Calculated properties

scalar-relativistic LDA predicts that the Br–Re pair (neutral atoms, isolated) (lowest electronic state found, spin-unrestricted) (remark: unlike r2SCAN's) has a number of unpaired electrons (n_α − n_β) at r = 1.5 Å of 0.00.
scalar-relativistic CCSD(T) predicts that an isolated pair of neutral Ar and Sc atoms (lowest electronic state found, spin-unrestricted) (remark: unlike r2SCAN's) has a number of unpaired electrons (n_α − n_β) at r = 0.7 Å of 1 and a number of unpaired electrons (n_α − n_β) at r = 1 Å of 3.
scalar-relativistic r2SCAN gives the Be–Sn pair (neutral atoms, isolated) (lowest electronic state found, spin-unrestricted) a number of unpaired electrons (n_α − n_β) at r = 0.9 Å of 2, a number of unpaired electrons (n_α − n_β) at r = 1 Å of 2, a number of unpaired electrons (n_α − n_β) at r = 1.1 Å of 2, a number of unpaired electrons (n_α − n_β) at r = 1.2 Å of 2, a number of unpaired electrons (n_α − n_β) at r = 1.3 Å of 2 and a number of unpaired electrons (n_α − n_β) at r = 1.4 Å of 2.
scalar-relativistic Hartree-Fock predicts that the Cr–Pt pair (neutral atoms, isolated) (lowest electronic state found, spin-unrestricted) (remark: unlike r2SCAN's) has a number of unpaired electrons (n_α − n_β) at r = 1.3 Å of 4 and a number of unpaired electrons (n_α − n_β) at r = 1.4 Å of 4.
scalar-relativistic r2SCAN gives the Se–Pd pair (neutral atoms, isolated) (lowest electronic state found, spin-unrestricted) a number of unpaired electrons (n_α − n_β) at r = 0.9 Å of 0.00, a number of unpaired electrons (n_α − n_β) at r = 1 Å of 2, a number of unpaired electrons (n_α − n_β) at r = 1.1 Å of 2, a number of unpaired electrons (n_α − n_β) at r = 1.2 Å of 2, a number of unpaired electrons (n_α − n_β) at r = 1.3 Å of 2 and a number of unpaired electrons (n_α − n_β) at r = 1.4 Å of 2.
scalar-relativistic r2SCAN gives the K–Sc pair (neutral atoms, isolated) (lowest electronic state found, spin-unrestricted) a number of unpaired electrons (n_α − n_β) at r = 0.6 Å of 2, a number of unpaired electrons (n_α − n_β) at r = 0.7 Å of 2, a number of unpaired electrons (n_α − n_β) at r = 0.8 Å of 4, a number of unpaired electrons (n_α − n_β) at r = 0.9 Å of 4, a number of unpaired electrons (n_α − n_β) at r = 1 Å of 4 and a number of unpaired electrons (n_α − n_β) at r = 1.1 Å of 2.
scalar-relativistic MP2 gives the He–Ru pair (neutral atoms, isolated) (lowest electronic state found, spin-unrestricted) (remark: unlike r2SCAN's) a number of unpaired electrons (n_α − n_β) at r = 0.125 Å of 0.00, a number of unpaired electrons (n_α − n_β) at r = 0.15 Å of 0.00 and a number of unpaired electrons (n_α − n_β) at r = 0.25 Å of 0.00.
scalar-relativistic r2SCAN gives the Si–Ge pair (neutral atoms, isolated) (lowest electronic state found, spin-unrestricted) a number of unpaired electrons (n_α − n_β) at r = 1.8 Å of 2 and a number of unpaired electrons (n_α − n_β) at r = 2 Å of 2.
scalar-relativistic MP2 gives the Co–Au pair (neutral atoms, isolated) (lowest electronic state found, spin-unrestricted) (remark: unlike r2SCAN's) a number of unpaired electrons (n_α − n_β) at r = 1 Å of 0.00, a number of unpaired electrons (n_α − n_β) at r = 1.1 Å of 4, a number of unpaired electrons (n_α − n_β) at r = 1.2 Å of 0.00 and a number of unpaired electrons (n_α − n_β) at r = 1.4 Å of 4.
scalar-relativistic r2SCAN gives the Li–Lu pair (neutral atoms, isolated) (lowest electronic state found, spin-unrestricted) a number of unpaired electrons (n_α − n_β) at r = 0.125 Å of 6, a number of unpaired electrons (n_α − n_β) at r = 0.15 Å of 4, a number of unpaired electrons (n_α − n_β) at r = 0.2 Å of 4, a number of unpaired electrons (n_α − n_β) at r = 0.25 Å of 4, a number of unpaired electrons (n_α − n_β) at r = 0.3 Å of 4 and a number of unpaired electrons (n_α − n_β) at r = 0.35 Å of 4.
scalar-relativistic ωB97M-V predicts that the Se–Zr pair (neutral atoms, isolated) (lowest electronic state found, spin-unrestricted) (remark: unlike r2SCAN's) has a number of unpaired electrons (n_α − n_β) at r = 1.2 Å of 2, a number of unpaired electrons (n_α − n_β) at r = 1.4 Å of 2, a number of unpaired electrons (n_α − n_β) at r = 1.5 Å of 0.00, a number of unpaired electrons (n_α − n_β) at r = 1.6 Å of 0.00, a number of unpaired electrons (n_α − n_β) at r = 1.8 Å of 0.00 and a number of unpaired electrons (n_α − n_β) at r = 2 Å of 0.00.
scalar-relativistic r2SCAN gives the Al–Si pair (neutral atoms, isolated) (lowest electronic state found, spin-unrestricted) a number of unpaired electrons (n_α − n_β) at r = 1.1 Å of 1, a number of unpaired electrons (n_α − n_β) at r = 1.2 Å of 1, a number of unpaired electrons (n_α − n_β) at r = 1.3 Å of 1, a number of unpaired electrons (n_α − n_β) at r = 1.4 Å of 1, a number of unpaired electrons (n_α − n_β) at r = 1.5 Å of 1 and a number of unpaired electrons (n_α − n_β) at r = 1.6 Å of 1.
scalar-relativistic ωB97M-V gives the Co–Cu pair (neutral atoms, isolated) (lowest electronic state found, spin-unrestricted) (remark: unlike r2SCAN's) a number of unpaired electrons (n_α − n_β) at r = 0.5 Å of 0.00 and a number of unpaired electrons (n_α − n_β) at r = 1.3 Å of 0.00.
scalar-relativistic MP2 predicts that the Nb–I pair (neutral atoms, isolated) (lowest electronic state found, spin-unrestricted) (remark: unlike r2SCAN's) has a number of unpaired electrons (n_α − n_β) at r = 0.6 Å of 2, a number of unpaired electrons (n_α − n_β) at r = 1 Å of 0.00, a number of unpaired electrons (n_α − n_β) at r = 1.1 Å of 0.00, a number of unpaired electrons (n_α − n_β) at r = 1.5 Å of 2, a number of unpaired electrons (n_α − n_β) at r = 1.6 Å of 2 and a number of unpaired electrons (n_α − n_β) at r = 1.8 Å of 2.
scalar-relativistic ωB97M-V predicts that the H–In pair (neutral atoms, isolated) (lowest electronic state found, spin-unrestricted) (remark: unlike r2SCAN's) has a number of unpaired electrons (n_α − n_β) at r = 0.7 Å of 0.00 and a number of unpaired electrons (n_α − n_β) at r = 0.8 Å of 0.00.
scalar-relativistic r2SCAN gives the Mn–Zn pair (neutral atoms, isolated) (lowest electronic state found, spin-unrestricted) a number of unpaired electrons (n_α − n_β) at r = 2.4 Å of 5, a number of unpaired electrons (n_α − n_β) at r = 2.6 Å of 5 and a number of unpaired electrons (n_α − n_β) at r = 2.8 Å of 5.
scalar-relativistic r2SCAN predicts that the Se–Sn pair (neutral atoms, isolated) (lowest electronic state found, spin-unrestricted) has a number of unpaired electrons (n_α − n_β) at r = 0.3 Å of 2, a number of unpaired electrons (n_α − n_β) at r = 0.35 Å of 0.00, a number of unpaired electrons (n_α − n_β) at r = 0.4 Å of 2, a number of unpaired electrons (n_α − n_β) at r = 0.45 Å of 4, a number of unpaired electrons (n_α − n_β) at r = 0.6 Å of 2 and a number of unpaired electrons (n_α − n_β) at r = 0.7 Å of 0.00.
scalar-relativistic r2SCAN gives the Cr–Cs pair (neutral atoms, isolated) (lowest electronic state found, spin-unrestricted) (remark: spin-contaminated, so the true ground state's may differ) a number of unpaired electrons (n_α − n_β) at r = 0.4 Å of 3.
scalar-relativistic LDA gives the Mg–Rh pair (neutral atoms, isolated) (lowest electronic state found, spin-unrestricted) (remark: unlike r2SCAN's) a number of unpaired electrons (n_α − n_β) at r = 0.7 Å of 1.
scalar-relativistic r2SCAN predicts that the He–Al pair (neutral atoms, isolated) (lowest electronic state found, spin-unrestricted) has a number of unpaired electrons (n_α − n_β) at r = 0.05 Å of 3, a number of unpaired electrons (n_α − n_β) at r = 0.07 Å of 3, a number of unpaired electrons (n_α − n_β) at r = 0.1 Å of 3, a number of unpaired electrons (n_α − n_β) at r = 0.125 Å of 3, a number of unpaired electrons (n_α − n_β) at r = 0.15 Å of 3 and a number of unpaired electrons (n_α − n_β) at r = 0.2 Å of 3.
scalar-relativistic LDA gives the Pd–In pair (neutral atoms, isolated) (lowest electronic state found, spin-unrestricted) (remark: unlike r2SCAN's) a number of unpaired electrons (n_α − n_β) at r = 0.35 Å of 3, a number of unpaired electrons (n_α − n_β) at r = 0.45 Å of 1 and a number of unpaired electrons (n_α − n_β) at r = 1.2 Å of 1.
scalar-relativistic ωB97M-V predicts that the Xe–Ba pair (neutral atoms, isolated) (lowest electronic state found, spin-unrestricted) (remark: unlike r2SCAN's) has a number of unpaired electrons (n_α − n_β) at r = 0.35 Å of 0.00.
scalar-relativistic CCSD(T) predicts that an isolated pair of neutral Cr and Tl atoms (lowest electronic state found, spin-unrestricted) (remark: unlike r2SCAN's) has a number of unpaired electrons (n_α − n_β) at r = 1.2 Å of 3 and a number of unpaired electrons (n_α − n_β) at r = 1.4 Å of 7.
scalar-relativistic r2SCAN predicts that the Cl–Ag pair (neutral atoms, isolated) (lowest electronic state found, spin-unrestricted) has a number of unpaired electrons (n_α − n_β) at r = 2 Å of 0.00.